When layered hexagonal (held flat) AlN with Zn on 16.7% of the cation sites and Hf on 16.7% of the cation sites (clamped to the wurtzite phase's (0001) plane at +2% biaxial strain, one quasi-random Al32Zn8Hf8N48 cell) is calculated with r2SCAN (remark: the same calculation in HSE06 missed its lab check), the calculated E_gap (counting any defect levels) is 1.19 eV.

We ran r2SCAN with semicore states on an O atom (bonded to 4 Zn at 1.96 to 2.04 Å) (the higher in coupling of 2 such) in amorphous InZnO_x (In/Zn = 1/5) (undefected host, quenched structure no. 5) (remark: such values missed their lab check; a learned potential made the glass) and found that its ¹⁷O NMR quadrupolar coupling parameter C_Q is -2.53 MHz.

We ran HSE06 ΔSCF on r2SCAN+rVV10 geometries on an N atom (in C8H25HfN4; bonded to 2 C and Hf; one of 3 alike) of reacted Hf(NMe2)4 (split into C6H18HfN3 (on O) and C2H7N (with H from the slab, with no bond to the surface)) on GaN(10-10) with coadsorbed OH and H, one on each first-layer Ga and N atom, respectively (coverage 1.01 × 10¹⁴ cm⁻²) (remark: its lab check passed, but had no case like this; other products may be lower) and found that its BE(N 1s) relative to E_vac of the surface prior to adsorption (single-line experimental calibration) is 401.64 eV and its binding energy offset of the nitrogen 1s photoemission peak from the substrate's own peak is -0.69 eV.

We ran HSE06 on Ti on Hf's site next to interstitial N in monoclinic HfO2 (P21/c) (net spin 0 μB at charge -1 and 1 μB at charge -2, in a metastable form at charge -1) (remark: one charge is never the lowest (negative U); the host also self-traps holes; such values missed their lab check) and found that its free-to-bound emission linewidth at 0 K (hole capture in charge state -2) is 0.53 eV.